Simulation summary

formula  symmetry  system  functional  remark  result
am-Ga₂O₃  -  Ga atom (with a share of the trapped electrons; neighbours O at 1.87 and 1.91 Å; H at 1.66 Å; nearest metal Ga at 2.41 Å; 1.66 Å from the defect) at an O vacancy holding one H (charge -1; as H on metal; the missing O was bonded to 4 Ga; nearest metals Ga at 1.9 Å, Ga at 2.1 Å, Ga at 2.2 Å, Ga at 2.3 Å and Ga at 3.2 Å)  HSE06 ΔSCF on r2SCAN geometries  not checked against measurements; a learned potential made the glass; metals trap two of the electrons, and in HSE06 such forms are almost never as stable as charge +1; without the cell's charged background, about 0.2 eV higher per unit of positive charge  core-level Ga 2p binding-energy shift (relative to its element's mean in the defect-free film) -0.45 eV
wurtzite GaN  P63mc  F on N's site next to P on N's site, charge +2, atom: Ga with 2 N at 1.87 Å, 1 P at 2.18 Å and 1 F at 2.24 Å, 2.2 Å from the defect  r2SCAN ΔSCF  such values missed their lab check, which had only other elements  core-level Ga 2p binding-energy shift (relative to the perfect crystal) 1.44 eV; initial-state part of the Ga 2p shift (relative to the perfect crystal) 1.66 eV; final-state (screening) part of the Ga 2p shift (relative to the perfect crystal) -0.22 eV